- a bilayer of GaSe-type Ga2SSe (S-Ga-Ga-Se from the bottom) on SnS2 in AbC AbbA stacking, sites lettered from the bottom, anions in capitals, strained to a common lattice: rev-vdW-DF2 (remark: not checked against measurements) vacuum-aligned VBM (upper-side vacuum) -5.982 eV, CBM energy referenced to the top-surface vacuum level -5.147 eV
- Ta self-diffusion along the Σ7 (321)[-111] symmetric tilt grain boundary in bcc Ta: PBEsol (remark: the same calculation in r2SCAN missed its lab check) Ea along [14̄5], with any defect formation energy included 2.58 eV